Computed values

| compound | space group | case | functional | remark | isotropic ⁶⁹Ga hyperfine coupling a [MHz] | axial ⁶⁹Ga hyperfine coupling b (A∥ = a + 2b) [MHz] |
|---|---|---|---|---|---|---|
| β-Ga2O3 | C2/m | complex of N incorporated on the O sublattice and Li incorporated on the Ga sublattice, charge +1, spin 1, on the Ga site with 4 O at a mean 1.84 Å and the O site with 3 Ga at a mean 1.91 Å, about C1 symmetry, nucleus: Ga with 5 O at 1.92 to 2.04 Å and 1 N at 2.20 Å, 2.2 Å from the atom with the most spin | HSE06 | the isotropic part lacks core polarization | 36.7 | 8.13 |
| α-GaN | - | complex of Mg incorporated on the Ga sublattice and Be incorporated on the Ga sublattice, charge -1, spin 1/2, about C1 symmetry, nucleus: Ga with 4 N at 1.94 to 1.96 Å, 1.96 Å from the atom with the most spin | r2SCAN on HSE06 geometries | the isotropic part lacks core polarization; in a test radical the isotropic part was over 25% off the all-electron value | -96.6 | -1.53 |
| zinc-blende GaAs | F-43m | S on As's site next to interstitial H, charge +1, spin 1/2, about C3v symmetry, nucleus: Ga with 4 As at 2.44 to 2.45 Å, 5.86 Å from the atom with the most spin, mean of 3 alike | HSE06 | this charge is never the stable one; the isotropic part lacks core polarization | 18.6 | 1.30 |
| zinc-blende GaP | F-43m | complex of H at an interstitial site and Si incorporated on the Ga sublattice, charge +1, spin 1/2, about C3v symmetry, nucleus: Ga with 4 P at 2.34 to 2.35 Å, 2.34 Å from the atom with the most spin, mean of 3 alike | PBEsol on HSE06 geometries | this charge is never the stable one; the isotropic part lacks core polarization | -20.4 | -0.72 |